Crystal  Symmetry  System  Functional  Surface energy of the most stable (010) termination in the Y-rich limit [J/m^2]
Sn2Y  Cmcm  face: (0 1 0), rich: Y  DFT (r2SCAN)  0.84